Calculated properties

HSE06 hybrid DFT predicts that a (001) slab of ScGe2 (scandium digermanide) (space group Cmcm, orthorhombic) (3.8 Å slab) has a DOS within ~0.2 eV of EF of 0.123 states/eV per atom. SevenNet-l3i5 (machine-learned potential) predicts that Mo2WNbC2 (space group P2_1, monoclinic) has a Hill shear modulus of 80.09 GPa, a Hill Young's modulus EH of 216.7 GPa, a polycrystalline Poisson's ratio ν (Hill average) of 0.353, an isotropic aggregate VP of 5.804 km s⁻¹, a transverse acoustic velocity vT in polycrystalline form of 2.766 km s⁻¹ and a ΘD (elastic) of 393.7 K.